Simulation summary

We ran LAK on r2SCAN geometries on a Zn atom (neighbours O at 1.87, 1.90 and 1.96 Å; nearest metal In at 2.80 Å; 2.21 Å from the defect) at an O vacancy with one H 3.1 Å away (charge 0; as H on metal; the missing O was bonded to 2 Ga and 1 Zn; the metals nearest to the vacant site are In at 1.9 Å, Zn at 2.2 Å, Ga at 2.7 Å, In at 3.0 Å and Ga at 3.1 Å) in amorphous 1:1:2 indium-gallium-zinc oxide (remark: not checked against measurements; a learned potential made the glass; it may ionize in a larger cell; the isotropic part lacks core polarization; this form is never the stable one in HSE06) and found that its a_iso(⁶⁷Zn) is 48.9 MHz, its zinc-67 principal hyperfine parameter A of smallest magnitude is 42.7 MHz, its intermediate-magnitude principal component of the zinc-67 hyperfine interaction is 44.1 MHz and its ⁶⁷Zn HFC tensor principal value of greatest magnitude is 60.0 MHz.